First-principles data

Within vdW-DF-cx, Au4Rh (Immm) is found to have an enthalpy of formation of 0.12 eV atom⁻¹.

Fe3Si2 (R-3m) was studied in AM05, where its enthalpy of formation equals -0.40 eV atom⁻¹.

Within AM05, NiTi3 (Pm-3n) (remark: doubtful: it includes the strain energy of another functional's geometry) is found to have an enthalpy of formation of -0.20 eV atom⁻¹.

Within WC, CuS2Sr (Cmcm) (remark: doubtful: it includes the strain energy of another functional's geometry) is found to have an enthalpy of formation of -1.16 eV atom⁻¹.

CrGaPt (P3m1) was studied in MS2 (remark: doubtful: it includes the strain energy of another functional's geometry), where its enthalpy of formation equals -0.24 eV atom⁻¹.

CuMoO4 (C2/c) was studied in vdW-DF (remark: doubtful: it includes the strain energy of another functional's geometry), where its enthalpy of formation equals -1.66 eV atom⁻¹. In the lab, CuMoO4 (P-1) shows a formation enthalpy of -225 kcal/mol (298 K).

Within optB88-vdW, TaPtS2Se2 (Cm) (remark: doubtful: it includes the strain energy of another functional's geometry) is found to have an enthalpy of formation of -0.69 eV atom⁻¹.

GeHfPt (P63mc) was studied in WC (remark: doubtful: it includes the strain energy of another functional's geometry), where its enthalpy of formation equals -0.91 eV atom⁻¹.